DFT results

Within r²SCAN, MgRhPdZn [F$\bar{4}$3m] is found to have a lattice parameter a of 6.101 Å, a crystallographic density D$_{x}$ of 8.747 g/cm3 and a mean NN distance of 2.642 Å. ordered Ba$_{0.5}$Sr$_{1.5}$Zn [P4mm] was studied in PBEsol, where its lattice parameter a equals 3.927 Å, its cell length c equals 14.20 Å, its crystallographic density D$_{x}$ equals 4.026 g/cm3 and its mean NN distance equals 3.333 Å. Within r²SCAN, Sn$_{7}$Ge$_{4}$Si [P3m1] is found to have a lattice parameter a of 4.373 Å, a cell length c of 21.52 Å, a crystallographic density D$_{x}$ of 5.356 g/cm3 and a mean NN distance of 2.660 Å. ZnCl2 [I-42d] was studied in PBEsol (remark: doubtful), where its lattice parameter a equals 5.592 Å and its cell length c equals 9.949 Å. Measurements on ZnCl2 (I-42d) find a = 5.398, c = 10.33 Å (α). Within r²SCAN, Au$_{4}$Si [I$\bar{4}$2m] (-1.5% uniaxial strain along [110]) is found to have a lattice parameter a of 5.694 Å, a cell length c of 5.551 Å, a crystallographic density D$_{x}$ of 15.06 g/cm3, a mean NN distance of 2.494 Å, a minimum first-shell distance around Si of 2.493 Å and a maximum first-shell bond length around silicon of 2.567 Å. Ta$_{3}$Ru$_{4}$Cu [Pmmm] (+4.5% uniaxial strain along [001]) was studied in r²SCAN, where its lattice parameter a equals 3.166 Å, its lattice parameter b equals 4.284 Å, its cell length c equals 9.020 Å, its crystallographic density D$_{x}$ equals 13.72 g/cm3, its mean NN distance equals 2.641 Å and its minimum first-shell distance around Cu equals 2.663 Å. Within r²SCAN, ordered AlP$_{0.6}$As$_{0.4}$ [R3m] (+2.4% biaxial strain in the (0001) plane) is found to have a lattice parameter a of 4.021 Å, a cell length c of 47.55 Å, a crystallographic density D$_{x}$ of 2.826 g/cm3, a mean NN distance of 2.401 Å, a minimum first-shell distance around As of 2.457 Å and a maximum first-shell bond length around arsenic of 2.462 Å. Within r²SCAN, Ti$_{6}$Al$_{3}$C$_{2}$N [Cm] (-2.4% biaxial strain in the (010) plane) is found to have a lattice parameter a of 5.115 Å, a lattice parameter b of 9.188 Å, a cell length c of 6.903 Å, a crystallographic density D$_{x}$ of 4.291 g/cm3, a mean NN distance of 2.239 Å and a minimum first-shell distance around C of 2.055 Å. Within r²SCAN, NaYSeTe [R3m] is found to have a lattice parameter a of 4.268 Å, a cell length c of 21.69 Å, a crystallographic density D$_{x}$ of 4.636 g/cm3 and a mean NN distance of 2.986 Å. CsRbAuCl [R3m] was studied in r²SCAN, where its lattice parameter a equals 4.881 Å, its cell length c equals 24.51 Å, its crystallographic density D$_{x}$ equals 4.441 g/cm3, its mean NN distance equals 3.419 Å and its mean Rb–neighbor distance (6 nearest neighbors) equals 3.420 Å. Within r²SCAN, ordered HgS0.25Se0.25Te0.5 [I-42m] (uniaxial strain ε = -1.2% along [110]) is found to have a lattice parameter a of 6.290 Å, a cell length c of 12.70 Å, a crystallographic density D$_{x}$ of 7.727 g/cm3, a mean NN distance of 2.666 Å, a minimum first-shell distance around Hg of 2.598 Å and a maximum first-shell bond length around mercury of 2.814 Å. Within r²SCAN, ScIn$_{2}$GaO$_{6}$ [P$\bar{6}$m2] is found to have a lattice parameter a of 3.389 Å, a cell length c of 12.23 Å, a crystallographic density D$_{x}$ of 6.012 g/cm3 and a mean NN distance of 2.032 Å.